First-principles data

Y2TiSiO7 (space group Cm) | r2SCAN | D_calc 3.98 g cm⁻³ | signed distance to the hull of all other phases (positive above) 32 meV atom⁻¹ | cohesive energy per atom 6.96 eV/atom
Pb(OH)Br (space group Pnma) | r2SCAN | D_calc 6.55 g cm⁻³ | signed distance to the hull of all other phases (positive above) -35 meV atom⁻¹ | cohesive energy per atom 3.51 eV/atom; vs experiment: density = 6.721 g/cm³ (rhombic (laurionite-type, bromolaurionite), single crystal, 292 K, printed as specific gravity)